## tetragonal Sc5As4S (#87)
DFT (PBEsol) results
elastic constant C33: 225.6 GPa
elastic constant C44: 46.65 GPa
Poisson's ratio (Hill average): 0.231
longitudinal speed of sound in a polycrystal: 6.114 km/s
transverse speed of sound in a polycrystal: 3.617 km/s
elastic Debye temperature: 445.0 K

## rhombohedral tin sesquioxide (#148)
r2SCAN+rVV10 results
volume: 16.8 Å³ per atom

## monoclinic LuYLa2O6 (#14), neutral lanthanum-on-yttrium antisite, relative to the pure elements, supercell of 40 atoms
DFT (PBEsol) results
defect formation energy: 1.21 eV

## tetragonal NiPdGe (#129), arsenic substituting for nickel, site fraction 1/8
N12 results
remark: doubtful: it includes the strain energy of another functional's geometry
substitution energy: 3.02 eV